First-principles data

Compound & System & Functional & Remark & one-sigma scatter of initial-state 1s BE shifts among In atoms [eV] & Most negative deviation of the initial-state indium 1s binding energy from its mean [eV] & Maximum initial-state In 1s binding-energy shift relative to the mean over these atoms [eV] \\
\hline
amorphous In-Ga-Zn oxide (In:Ga:Zn = 2:1:1) & 36 In atoms, defect-free, quenched sample 8 & DFT (r2SCAN) & not checked against measurements; a learned potential made the glass & 0.29 & -0.63 & 0.57 \\
amorphous In-Ga-Zn oxide (In:Ga:Zn = 3:2:1) & 36 In atoms, defect-free, quenched sample 5 & DFT (r2SCAN) & not checked against measurements; a learned potential made the glass & 0.28 & -0.63 & 0.51 \\
amorphous 3:1:1 indium-gallium-zinc oxide & 42 In atoms, quenched sample no. 6, free of defects & DFT (r2SCAN) & not checked against measurements; a learned potential made the glass & 0.22 & -0.45 & 0.51 \\